Calculated properties

1. amorphous InGaZnO₄ quenched at 270 K/ps, H atom (of a hydroxyl; nearest O at 0.971 and 2.07 Å; its O has Zn at 2.08 Å (which has 4 O), In at 2.22 Å (6 O), In at 2.25 Å (6 O)) at interstitial H (charge +1; as a hydroxyl; nearest metals In at 2.7 Å, Zn at 2.8 Å, In at 2.8 Å, In at 3.1 Å and In at 3.1 Å): DFT-r2SCAN (remark: such values missed their lab check, which had only other elements; a learned potential made the glass; includes a lasting rearrangement of the glass) quadrupole coupling C_Q of ²H 0.279 MHz, field-gradient asymmetry η 0.01
2. quartz (SiO₂) (space group P3₂21), Nb_Si center, M_tot = 2 μ_B at q = -1, M_tot = 1 μ_B at q = -2: DD-r2SCAN (remark: one vibration describes it poorly; such values missed their lab check) Huang Rhys factor (charge -1, from the geometry of charge -2) 84, effective phonon energy (charge -1, along the -1/-2 configuration coordinate) 46 meV, effective phonon energy (charge -2, along the -1/-2 configuration coordinate) 43 meV, emission width at 0 K (hole capture at charge -2) 0.56 eV
3. free-standing (010) slab of antipolar orthorhombic (Pbca) HfO₂ with 6 cation layers, hkl for a 10.0 × 5.2 × 5.0 Å cell, ε_biax = +1.5%, bare: one-shot HSE06 on r2SCAN+rVV10 orbitals and geometries (remark: not checked against measurements; the k-mesh can miss a band edge) ionisation energy (mean of both faces) 9.13 eV, electron affinity (mean of both faces) 3.35 eV, calculated band gap (counting any surface states) 5.79 eV